Simulation summary

Within PET-MAD corrected by r²SCAN, by classical dynamics, Cu7Zr16N16Se12 [R3m] (element: Cu, temperature: 600, vacancies: 0) is found to have a log Dtr (or upper bound) for Cu in the ideal lattice at T = 600 K of -5.46 log₁₀ of cm²/s and an activation energy for Cu diffusion in the perfect crystal from MD with a DFT-corrected potential of 0.19 eV. Within PET-MAD corrected by r²SCAN, by classical dynamics, Cu₇S₄ [P1, #1] (element: Cu, temperature: 600, vacancies: 0) is found to have a log Dtr (or upper bound) for Cu in the ideal lattice at T = 600 K of -5.25 log₁₀ of cm²/s and an activation energy for Cu diffusion in the perfect crystal from MD with a DFT-corrected potential of 0.22 eV. Within PET-MAD corrected by r²SCAN, by classical dynamics, Cu11Se6 [P-1] (element: Cu, temperature: 600, vacancies: 0) is found to have a log Dtr (or upper bound) for Cu in the ideal lattice at T = 600 K of -5.46 log₁₀ of cm²/s. Within PET-MAD corrected by r²SCAN, by classical dynamics, enargite-type copper thiophosphate (remark: an upper limit) is found to have a log Dtr (or upper bound) for Cu in the ideal lattice at T = 600 K of -8.48 log₁₀ of cm²/s and a log10 partial ionic conductivity of copper at 600 K with no defects introduced (DFT-corrected force-field MD, value or upper bound) of -3.66 S/cm. KCu₅S₃ [Cmcm, #63] (element: Cu, temperature: 600, vacancies: 0) was studied in PET-MAD corrected by r²SCAN, by classical dynamics, where its log Dtr (or upper bound) for Cu in the ideal lattice at T = 600 K equals -5.15 log₁₀ of cm²/s, its log10 partial ionic conductivity of copper at 600 K with no defects introduced (DFT-corrected force-field MD, value or upper bound) equals 0.23 S/cm and its activation energy for Cu diffusion in the perfect crystal from MD with a DFT-corrected potential equals 0.16 eV. copper(I) sulfide (Cu₂S) [Cmcm, #63] (element: Cu, temperature: 600, vacancies: 0) was studied in PET-MAD corrected by r²SCAN, by classical dynamics, where its log Dtr (or upper bound) for Cu in the ideal lattice at T = 600 K equals -5.02 log₁₀ of cm²/s and its activation energy for Cu diffusion in the perfect crystal from MD with a DFT-corrected potential equals 0.19 eV. CuHf₃N₃Se₂ [R-3m, #166] (element: Cu, temperature: 600, vacancies: 0) was studied in PET-MAD corrected by r²SCAN, by classical dynamics, where its log Dtr (or upper bound) for Cu in the ideal lattice at T = 600 K equals -5.33 log₁₀ of cm²/s and its log10 partial ionic conductivity of copper at 600 K with no defects introduced (DFT-corrected force-field MD, value or upper bound) equals -0.69 S/cm.